Crystal; Case; Functional; Remark; Result
SiCl3CH3 adsorbed on Co/Si-terminated CoSi(100); -; r²SCAN+rVV10//rev-vdW-DF2; "the same calculation in rev-vdW-DF2 missed its lab check; an adsorbed state has a lower form, perhaps behind a barrier; the slab's lower magnetic state isn't used"; "chemisorption or physisorption energy (negative if bound) -0.80 eV; energy of formation from CH4(g), SiH4(g), HCl(g) and H2(g) -3.29 eV"
acetic acid adsorbed on hydroxylated monoclinic HfO2(001), with 7.6 bridging OH per nm²; coverage 0.95 per nm², reacted: split into C2H3O2 (on Hf) and H (on O), 1 O-H bond opened; RPBE-D3//r²SCAN+rVV10; "not checked against measurements; other products may be lower"; reactive adsorption energy from the gas (negative if exothermic) -1.22 eV
one Fe atom on free-standing monolayer 1T-TiS2 with two S vacancies, one in each face and as close as they can be; -; RPBE on r²SCAN+rVV10 geometries; "the same calculation in r2SCAN+rVV10 missed its lab check; includes a lasting relaxation of the sheet; the empty opening is metastable"; "E_ads at the most favorable site, referenced to the isolated atom, positive for binding 3.71 eV; transition-state energy relative to the isolated atom, for passage through the sheet -2.18 eV; energy at the global minimum site vs. adatom on the pristine sheet 0.05 eV; ETS for penetration vs. adatom on the pristine sheet 1.59 eV"
gas-phase dissociation ZrCl3(OSiMe3) → ZrCl2(OSiMe3) + Cl; -; r²SCAN-D4//ωB97X-D3(BJ); not checked against measurements; bond dissociation energy at 0 K 5.06 eV
single Ca atom on freestanding 1H-phase NbS2 monolayer with two S vacancies on opposite faces at nearest sites; where it lands; rev-vdW-DF2; the same calculation in r2SCAN+rVV10 missed its lab check; atom–sheet distance, measured from the sheet's mid-plane 2.71 Å
Si40O40N18C10H14 model of amorphous SiOCN with 11 at.% hydrogen; one HF molecule; r²SCAN+rVV10; "not checked against measurements; the glass is a bond-switching model; for the intact gas, which may also react with the glass"; "ΔE_sol (free gas → lowest-energy site, negative if exothermic, median over 5 cells) -0.75 eV; dissolution energy at the most favorable site including zero-point energy (referenced to the free gas, negative for binding, median across 5 cells) -0.68 eV"
a free-standing (001) film of 3 cation layers cut from polar orthorhombic (Pca21) ZrO2; polar axis c, 1×2 cell, with 1 × (O²⁻ added on the positive face and O²⁻ taken off on the negative face) per 53 Å² cell; HSE06 on r²SCAN+rVV10 geometries; "this method missed its lab check; it may have no barrier to the lower form; only metastable; the k-mesh can miss a band edge"; "IE from the bulk valence band edge (P⁺ face) 9.14 eV; IE from the bulk valence band edge (P⁻ face) 8.38 eV"
otherwise hydrogen-covered silicon (110) face; band of the rock of SiH2 bonded to Cl and Ge (one mode per cell) at the reacting site before the step SiH2Cl* → SiH* + HCl(g) (at two bonded surface atoms (Ge-SiH2Cl and Ge-H)), 1.3 nm² cell; rev-vdW-DF2; not checked against measurements; infrared intensity I⊥ (per cell, field perpendicular to the surface plane) 0.3 km/mol
gaseous ReO2Cl3; name: trichlorodioxorhenium; ωB97X-D3(BJ); -; "zero-point energy 0.303 eV; harmonic frequency of the softest vibrational mode 46 cm⁻¹; maximum harmonic wavenumber ν̃_max 1111 cm⁻¹"
α-cristobalite SiO2(101) with 4.9 single silanols per nm²; reaction O-H* + SiHCl3 → O-SiHCl2* + HCl (first ligand exchange), 1.63 nm² cell; rev-vdW-DF2//r²SCAN+rVV10; r2SCAN+rVV10 missed its lab check on barriers; "Ea from the adsorbed state 0.79 eV; relative energy of the transition state (zero = separated reactants) 0.41 eV; reverse barrier height with respect to the products in their adsorbed state 1.12 eV; energetic span of the reaction path, desorption included (largest rise from any state to a later one) 0.79 eV"
the gas-phase dissociation TiCl(OH)3⁻ → Ti(OH)3⁻ + Cl; -; ωB97M-V//ωB97X-D3(BJ); not checked against measurements; dissociation energy at 0 K 5.17 eV
Pd substitutional at the Te site of freestanding single-layer 2H-MoTe2; -; rev-vdW-DF2; such values missed their lab check; "(1−/0) defect level above the top of the valence band 1.15 eV; (1−/0) defect level below the bottom of the conduction band -0.04 eV; Fermi-level position of the 0/-1 charge-state transition, with the vacuum level as zero -3.93 eV; (2−/1−) defect level above the top of the valence band 1.77 eV; (2−/1−) defect level below the bottom of the conduction band -0.66 eV; Fermi-level position of the -1/-2 charge-state transition, with the vacuum level as zero -3.31 eV"
Sc-doped layered hexagonal AlN (16.7% of cation sites, layers held flat); clamped to the wurtzite phase's (0001) plane at 0% biaxial strain, one quasi-random Al40Sc8N48 cell; HSE06 on r²SCAN+rVV10 geometries; this method missed its lab check; computed energy gap (counting any defect levels) 3.2 eV
gaseous ZrCp⁺; triplet, cation of: (cyclopentadienyl)zirconium; ωB97X-D3(BJ); -; "Zr partial atomic charge (Hirshfeld) 0.86 e; cyclopentadienyl Hirshfeld charge q(Cp) 0.13 e; unpaired spin population on zirconium from Hirshfeld analysis 1.76; integrated spin density on the cyclopentadienyl moiety (Hirshfeld partitioning) 0.24"
freestanding (011)-oriented monoclinic Hf0.5Zr0.5O2 (P21/c) thin film with a thickness of 8 cation layers; Hf and Zr in alternate planes, with 1 × (O replaced by 2 F) on each face per 38 Å² cell; r²SCAN+rVV10; not checked against measurements; "ECN of cation layer 1 from the higher-vacuum-level face 5.7; ECN of cation layer 2 from the higher-vacuum-level face 6.7; ECN of cation layer 3 from the higher-vacuum-level face 6.8; ECN of cation layer 4 from the higher-vacuum-level face 6.7; ECN of cation layer 5 from the higher-vacuum-level face 6.7; ECN of cation layer 6 from the higher-vacuum-level face 6.8"
4H-carborundum; Cu-for-Si substitution (CuSi), 4H polytype, charge -1, spin 1, on the hexagonal site of Si, about C3v symmetry, nucleus: Cu with 4 C at 2.00 to 2.03 Å, part of the defect and with the most spin; DD-PBE0 on HSE06 geometries; not fully relaxed; Voronoi spin population of the atom 0.573 electrons